Calculated properties

NaInBr4 (P3m1) by SevenNet-l3i5+D3(BJ) (machine-learned potential) -> lowest optical phonon at the zone centre (negative if imaginary) 40.10 cm⁻¹
ordered Si0.5Ge0.5 (P-6m2) by Tersoff (force field) -> lowest optical phonon at the zone centre (negative if imaginary) 84.60 cm⁻¹
SrZnSi3 (I4mm), lattice parameters set to SrAuSi3 values by PBE -> lowest optical phonon at the zone centre (negative if imaginary) 105.2 cm⁻¹
Zn3InAlO6 (R3m) by r2SCAN -> lowest optical phonon at the zone centre (negative if imaginary) 54.95 cm⁻¹